aluminum nitride (AlN) / PBEsol / C44: 111.7 GPa / νH: 0.253 / estimated Vickers hardness (empirical correlation): 18.09 GPa / isotropic aggregate VP: 10.55 km/s / transverse elastic wave velocity in the polycrystal: 6.069 km/s / elastic-constant Debye temperature TD: 917.4 K; vs measured: C44 = 120 GPa (wurtzite, 300 K), Poisson's ratio = 0.237 (ceramic), Knoop hardness = 1230 kgf/mm² (hexagonal, load 1 kgf), longitudinal speed of sound = 10.72 km/s (typical polycrystalline ceramic, density 3.23 g/cm3), transverse speed of sound = 6.27 km/s (ceramic, hot pressed, 1% porosity), Debye temperature = 950 K
post-perovskite calcium iridate / OFR2 / density of states within about 0.4 eV of the Fermi energy: 0.456 states/eV per atom / highest spin moment of any atom: 0.452 Bohr magnetons
trigonal AlSiSb in #156 / PET-MAD-S 1.6 (machine-learned potential) / bulk modulus B: 61 GPa
monoclinic Rb2SrCaAsP in #6, SL with (m, n) = (2, 2) / HSE06 / E_f: -0.85 eV atom⁻¹
trigonal Ag2SnP2 in #164 / MS2 / density of states within about 0.4 eV of the Fermi energy: 0.375 states/eV per atom
cubic CsKRuI6 in #216, SL with (m, n) = (1, 1) / r2SCAN / density of states within about 0.4 eV of the Fermi energy: 0.591 states/eV per atom / spin polarization near EF: -72.11 % / highest spin moment of any atom: 1.393 Bohr magnetons
CdI2-type zirconium ditelluride / r2SCAN+D3(BJ) / theoretical VBM–CBM gap: 0.00 eV
monoclinic BaCaPt4Bi2Sb2 in #11, SL with (m, n) = (2, 2) / LDA / density of states within about 0.4 eV of the Fermi energy: 0.493 states/eV per atom
tetragonal ZrNbVMn in #123, SL with (m, n) = (1, 1) / BEEF-vdW / density of states within about 0.4 eV of the Fermi energy: 1.054 states/eV per atom
orthorhombic Hf4GaSn in #57, SL with (m, n) = (2, 2) / PBEsol / density of states within about 0.4 eV of the Fermi energy: 0.783 states/eV per atom
trigonal CaMg2S3 in #164 / PBEsol / E_f: -1.71 eV atom⁻¹
monoclinic Sr2Cu2AlGaN2 in #11, SL with (m, n) = (2, 2) / PET-MAD-S 1.6 (machine-learned potential) / atomic volume: 17.2 Å3/atom